{"formula": "vacant O site near the boundary between non-crystalline HfO2 and non-crystalline InGaZn4O7", "case": "d = 0.2 Å from interface 1 into a-HfO2, first shell 2 Hf / 1 Zn", "xc": "r2SCAN", "remark": "one site in one model; one charge is only metastable; the defect moves or rebonds away from this site; a lower structure may be missing; the same calculation in HSE06 missed its lab check", "thermodynamic transition level ε(+2/0) relative to the valence band maximum of amorphous InGaZn4O7 [eV]": 3.62}
{"formula": "an O vacancy with added N near the interface of amorphous Al2O3 on amorphous InGaZn4O7", "case": "0.2 Å into the amorphous InGaZn4O7 from interface 2", "xc": "HISS", "remark": "one site in one model; a metastable level in HSE06; the same calculation in HSE06 missed its lab check", "thermodynamic transition level ε(+1/0) relative to the valence band maximum of amorphous InGaZn4O7 [eV]": 1.44, "thermodynamic transition level ε(0/-1) relative to the valence band maximum of amorphous InGaZn4O7 [eV]": 2.35}